[harmonic transition-state theory on optB88-vdW//rev-vdW-DF2] reaction Ru(dmpd)2* → Ru(dmpd)* + dmpd* on Ru(10-15) precovered with 1.2 dmpd per nm², 1.69 nm² cell, dmpd: 2,4-dimethylpentadienyl (remark: the same calculation in rev-vdW-DF2 missed its lab check on clean surfaces' barriers; an adsorbed state may be short-lived; a lower path may have been missed; the saddle is mainly another motion than the bond's breaking; may be too fast, as any rise to the separated fragments isn't counted; DFT didn't follow the whole path): log10 of the rate constant of the forward reaction in s⁻¹ at 200 °C = 11.5, log10 of the rate constant of the forward reaction in s⁻¹ at 300 °C = 11.9, log10 of the rate constant of the forward reaction in s⁻¹ at 400 °C = 12.2
[DD-r2SCAN + one-dimensional multiphonon theory with HSE06 coupling] A-type lanthanum oxide, Cr-for-La substitution (CrLa), net spin 0 μB at charge +3 and 1 μB at charge +2 (remark: the host also self-traps holes; such values missed their lab check badly, and real capture can be far faster): direct multiphonon hole capture cross-section at 300 K, charge state +2 = 2.8e-18 cm²
[RPBE//rev-vdW-DF2] reaction SiH3N(CH3)2* → N(CH3)2* + SiH3* on Si-terminated PtSi(011) (axes b < a < c) precovered with 3.8 CH3 per nm², 1.58 nm² cell (remark: any barrier to entering the layer is left out): apparent activation energy relative to the gas-phase reactant = 0.78 eV
[DFT (r2SCAN)] a-In–Ga–Zn–O with cation ratio In:Ga:Zn = 4:1:1, O atom (bonded to 2 In, 1 Ga and 1 Zn; 3.46 Å from the defect) at an O vacancy (charge +2; the missing O was bonded to 2 In and 1 Ga; nearest metals In at 2.3 Å, Ga at 2.6 Å, In at 2.8 Å, Zn at 3.0 Å and In at 3.8 Å) (remark: not checked against measurements; a learned potential made the glass; without the cell's charged background, about 0.2 eV higher per unit of positive charge; with the core hole its sign may differ): O 1s binding energy shift without final-state effects, relative to the O average in the defect-free film = 0.37 eV, initial-state O 1s core-level binding energy shift relative to the same atom in the defect-free structure = 0.17 eV
[DFT (r2SCAN)] amorphous In-Zn oxide (In:Zn = 2:1), In atom (bonded to 6 O; to 5 O without the defect; 3.36 Å from the defect) at interstitial H (charge +1; as a hydroxyl; nearest metals Zn at 2.4 Å, In at 2.6 Å, In at 2.8 Å, In at 2.8 Å and In at 3.4 Å) (remark: such values missed their lab check, which had only other elements; a learned potential made the glass; includes a lasting rearrangement of the glass; the sign means little, as η is near 1): ¹¹⁵In C_Q = 214 MHz, EFG asymmetry parameter η = 0.90
[CCSD(T)//ωB97X-D3(BJ)] gas-phase ion-pair formation e⁻ + BMe2(NHtBu) → BMe2⁻ + NHtBu⁺ (rearranged) + e⁻ (remark: not checked against measurements): 0 K thermochemical threshold energy = 10.41 eV
[DFT (r2SCAN)] Ru at the Rh(111)/TaN(0001) coincidence interface with Ta-terminated WC-type TaN, substituting on the most compressed Rh site, one solute atom per 1.00 nm², matched at 16:13 surface cells, rotated by 13.9°, TaN strained by 1.5% and 1.5% (remark: not checked against measurements; an idealized interface, with no sites tried inside the TaN): segregation energy from substitutional solution in bulk rhodium (negative when the solute is bound) = 0.11 eV
[RPBE] a single Al adatom at an A step (with a square microfacet) of Ir(111) (remark: the same calculation in r2SCAN+rVV10 missed its lab check on barriers): upper-terrace diffusion barrier (hopping) = 0.222 eV, E_d for hopping along the lower side of the step edge = 0.794 eV, step-descent barrier by hopping, from the upper step edge = 0.175 eV, Ehrlich-Schwoebel (ES) barrier, hopping mechanism, as descent saddle minus terrace saddle = -0.015 eV, activation energy for step descent via the exchange mechanism, starting at the upper edge = 0.521 eV, Schwoebel barrier for exchange at the step edge (descent saddle less terrace saddle) = 0.331 eV
[r2SCAN+rVV10] non-crystalline ZrF4, ligand transfer F* + SiCl2(CH3)2 → Cl* + SiFCl(CH3)2, which hands Cl to a top Zr atom (originally bonded to 6 F), 1.39 nm² cell (remark: not checked against measurements; one site of one small amorphous model): pre-reaction adsorption energy, negative for a bound state = -0.61 eV, ΔE_rxn (separated reactants → separated products) = -0.22 eV, energy of the adsorbed products relative to the separated reactants, before desorption = -0.91 eV, ΔE_des of the gaseous product = 0.69 eV
[HISS] O-vacancy defect near the interface between HfO2 and GaAs(110), 2.0 Å into the amorphous HfO2 from interface 1, the upper (110) face of GaAs against HfO2, at a site bonded to 3 Hf (remark: one site in one model; shallow levels aren't counted; a lower structure may be missing): stable charge state q at E_F = E_V (GaAs) = 2 e, most stable defect charge when the Fermi energy is at the bottom of the GaAs conduction band = -2 e
[PBE0-D3(BJ)//ωB97X-D3(BJ)] gas-phase dissociative ionization e⁻ + Pt(CO)3(CNMe) → Pt(CO)2(CNMe) + CO⁺ + 2 e⁻, CNMe: methyl isocyanide (remark: not checked against measurements): 0 K thermochemical threshold energy = 14.71 eV
[DFT (r2SCAN)] iridium monosilicide (space group Pnma), vacancy-assisted Y migration, on Ir's site, paired with a vacancy of Ir, axes b < a < c (remark: not checked against measurements; the whole cell distorts, so it may depend on the cell's size; an upper bound; activation energies built on it missed their lab check): migration energy along [010] = 2.42 eV, upper-bound migration barrier for diffusion in the (001) plane = 3.09 eV, upper-bound activation energy for migration in three dimensions = 3.44 eV
[HSE06 on r2SCAN geometries] amorphous In-Ga oxide (In:Ga = 2:1), O atom (bonded to 3 In and 1 Ga; 3.70 Å from the defect) at interstitial H (charge -1; as H on metal; nearest metals In at 1.8 Å, Ga at 2.5 Å, Ga at 2.8 Å, Ga at 2.9 Å and Ga at 3.0 Å) (remark: such values missed their lab check; a learned potential made the glass; usually not the lowest form at this charge; includes a lasting rearrangement of the glass): ¹⁷O quadrupolar coupling constant C_Q = 1.34 MHz
[hybrid DFT (HSE06)] charge-compensated Y-doped tetragonal Hf0.25Zr0.75O2 (P42/nmc) with Y on 6.25% of cation sites and vacancies on 1.56% of O sites, stress-free, one quasi-random Zr23Hf7Y2O63 cell (remark: the same calculation in r2SCAN+rVV10 missed its lab check): mean strain-clamped static permittivity, electronic plus ionic = 47.9, smallest eigenvalue of the static ε_r tensor at zero strain change = 20.9, intermediate principal component of the static permittivity tensor (clamped) = 57.6, largest principal low-frequency dielectric constant, clamped (fixed strain) = 65.2
[harmonic transition-state theory on rev-vdW-DF2] reaction Al(Me-amd)I* → AlI* + Me-amd* on Al-terminated NiAl(100), Me-amd: N,N'-dimethylacetamidinate (remark: this method missed its lab check on barriers): log10 of the rate constant of the forward reaction in s⁻¹ at 200 °C = 6.8, log10 of the rate constant of the forward reaction in s⁻¹ at 300 °C = 8.1, log10 of the rate constant of the forward reaction in s⁻¹ at 400 °C = 9.0
[r2SCAN on HSE06 geometries] c-boron nitride, Cr-for-B substitution (CrB), charge +1, spin 1, about Td symmetry, nucleus: Cr with 4 N at 1.77 Å, part of the defect and with the most spin (remark: not checked against measurements): chromium-53 nuclear quadrupole coupling constant (NQCC) = 0.00 MHz
[HSE06-D3(BJ)//r2SCAN+rVV10] bare α-Al2O3(1-102), etch step *Al + *OH + HCl(g) → *Al-Cl + H2O(g) (HCl turning OH into H2O; once the site has reacted with 1 HCl), 1.22 nm² cell (remark: not checked against measurements; a higher saddle may lie on the way; the saddle covers only a later part of the step): activation energy E_a with respect to the adsorbed reactant state = 0.68 eV, E_TS (relative to separated reactants) = 0.07 eV
[PW6B95-D3(BJ)//ωB97X-D3(BJ)] pre-reactive complex for the protonolysis reaction Nb(NH2)3F2 + NH3 → Nb(NH2)4F + HF in the gas phase, singlet (remark: not checked against measurements): H_rel (298 K, separated reactants as zero) = -54.1 kJ mol⁻¹
[DD-PBE0] interstitial H in amorphous In-Hf-Zn oxide (In:Hf:Zn = 3:1:2) (remark: a learned potential made the glass; not checked against measurements; leaves out levels buried in the valence band; some of its traps are shallow in r2SCAN, and may ionise in a larger cell): site-to-site scatter (1σ) of the occupied KS defect level, charge state -1, hydroxyl and two trapped electrons = 0.39 eV
[RPBE//rev-vdW-DF2] the reaction CH3CCHCCH2* → CH3CCHCCH* + H* on Al-terminated Ni2Al3(10-11): transition-state energy relative to the adsorbed reactant = 1.24 eV
[hybrid DFT (HSE06)] beta-gallium oxide (space group C2/m), Be–Ti complex (BeGa–TiGa), in its lowest form at each charge (remark: the supercell may bias an open shell's anisotropy; not checked against measurements): strain derivative of the defect formation energy, dE_f/dε, for biaxial tension in the (001) plane, q = +1, E_F at the VBM = 128 meV/%, first derivative of the defect formation energy with respect to tensile strain, [100] uniaxial stress, q = +1, Fermi level pinned at the top of the valence band = 37 meV/%
[DFT (r2SCAN)] disilicon dinitride oxide (space group Cmc21), sinoite structure, axes c < b < a, in tension along [010], other stresses relaxed: stiffness of the softest long-wavelength acoustic mode at a tensile strain of 27.5% = 33.4 GPa
[r2SCAN+rVV10] α-MoO3(010) (initially bare) at a coverage of 5.4 HCl/nm², 1.29 nm² cell (remark: a rebuilt layer, which a real surface needn't reach; from a provisional projection; the slab may be too thin): mean H-O ICOHP for added H bonded to 1 O = -8.77 eV, ICOBI_avg (H–O) for added H with 1 H–O bonds = 0.67
[DFT (PBEsol)] adsorbed Zr monomer at a type-B step (triangular microfacet) on Pd(111) (remark: the same calculation in r2SCAN+rVV10 missed its lab check on metal adatoms; the adatom is metastable, as it's lower once it enters or rearranges the surface; the program warned about an electronic state): step-foot adsorption energy, E_ads = E(slab+atom) − E(slab) − E(atom) = -9.280 eV
[LAK on r2SCAN geometries] a-InGaZnO4 at a low density of 5.24 g/cm³, Ga atom (bonded to 4 O; 2.87 Å from the defect) at interstitial H (charge +1; as a hydroxyl; nearest metals Ga at 2.4 Å, In at 2.6 Å, Zn at 2.7 Å, Ga at 2.9 Å and Zn at 3.4 Å) (remark: such values missed their lab check; a learned potential made the glass): C_Q (e²qQ/h) of ⁷¹Ga = -18.7 MHz
[r2SCAN+rVV10//rev-vdW-DF2] the reaction Mo(C6H6)2* → Mo(C6H6)* + C6H6* on Si-terminated tetragonal MoSi2(112) precovered with 19.4 Mo per nm², 1.65 nm² cell (remark: the same calculation in rev-vdW-DF2 missed its lab check on clean surfaces' barriers; the surface itself rearranges; an adsorbed state may be short-lived; the barrier may be far too high, as the path may not begin at the reactant's lowest pose; only an estimate, as no saddle converged): transition-state energy relative to the adsorbed reactant = 1.92 eV
[r2SCAN+rVV10] superlattice of alternating (001) layers of perovskite SrTiO3 and CaTiO3, 1 and 3 cation planes in turn, stress-free, space group Pmc21 (remark: not checked against measurements): O character of the VBM = 0.95, CBM Ti fraction = 0.94
[DFT (r2SCAN)] regular bond between Hf and O near the interface of monoclinic HfO2(001) on non-crystalline SiO2, 0.1 Å into the monoclinic HfO2 from interface 2, total charge 0, reaction: among the atoms of Hf-O + H2, a step that breaks Si-O and H-H and forms Si-H, Si-O and O-H (remark: one path at one site in one model; not checked against measurements): IS energy referenced to the separated reactants, neutral site and gas-phase H2 = 0.00 eV, final-state energy relative to the isolated neutral site and gas-phase H2 = 1.41 eV
[PBEsol ΔSCF on r2SCAN+rVV10 geometries] bare Pt(111), Si atom (in SiH3; bonded to 3 H, and to Pt of the surface) of the adsorbed product of the step SiH4 → SiH3* + H*, coverage 0.94 per nm² (remark: not checked against measurements; the program warned about the relaxation's electronic state; the product may have lower forms): shift in Si 2p3/2 core ionisation energy (binding energy plus adsorbate-free surface work function) relative to silicon attached to 4 H in SiH4 gas = -2.24 eV
[TASK] near-interface V_O in a HfO2/SiO2/Si(110) heterostructure, 0.3 Å into the amorphous SiO2 from interface 2, the first interface of SiO2 with HfO2, at a site bonded to 1 Hf + 1 Si (remark: one site in one model; shallow levels aren't counted; includes a wider rearrangement of the stack): thermodynamically stable charge state across the entire band gap of Si = 2 e
[r2SCAN+rVV10] α-cristobalite SiO2(101) with 4.9 single silanols per nm², C atom (in C6H16HfN2O; bonded to 3 H and N; one of 2 alike) of the adsorbed product of the step O-Hf(NEtMe)3* + O → O-HfO(NEtMe)2* + NEtMe (earlier: Hf(NEtMe)4 binds at O-H and loses NEtMe as HNEtMe), coverage 0.61 per nm² (remark: the product may have lower forms): minimum C–H bond length = 1.09 Å, maximum C–H bond length = 1.10 Å, bond length d(C-N) = 1.45 Å, z − z(top heavy atom of the adsorbate-free surface) = 2.8 Å
[B3LYP-D4/C-PCM] second transition state in the aqueous cleavage of the Si-O bond of SiF3-OSn(OH)3 (a cluster model of a silicate of Sn) by HF, 3 further explicit waters, etchant at 1 mol/L, associative path; at this point: 2 H transfers: Si-O bond distance (bond to the leaving group) = 1.657 Å, magnitude of the imaginary wavenumber = 504 1/cm